Calculated properties

Crystal & Functional & Remark & Result \\
\hline
diffusion of boron along the Σ3 (111)[1$\bar{1}$0] symmetrical tilt grain boundary in face-centered cubic rhodium & DFT-PBEsol & the same calculation in r2SCAN missed its lab check & Q = E$_f$ + E$_m$ along [1$\bar{1}$0] (E$_f$ = 0 if no defect must form) 1.81 eV; Q = E$_f$ + E$_m$ along [11$\bar{2}$] (E$_f$ = 0 if no defect must form) 1.81 eV; activation energy in the easiest direction minus the bulk value -0.50 eV; lowest grain-boundary diffusion activation energy relative to bulk, including the segregation energy -0.50 eV \\
Mn diffusion along the (11-22)[1-100] symmetric tilt grain boundary in hcp Ru & DFT (r2SCAN) & this method missed its lab check & Q = E$_f$ + E$_m$ along [1$\bar{1}$00] (E$_f$ = 0 if no defect must form) 4.16 eV; Q = E$_f$ + E$_m$ along [11$\bar{2}$$\bar{3}$] (E$_f$ = 0 if no defect must form) 3.47 eV; activation energy in the easiest direction minus the bulk value -1.51 eV; lowest grain-boundary diffusion activation energy relative to bulk, including the segregation energy -1.69 eV \\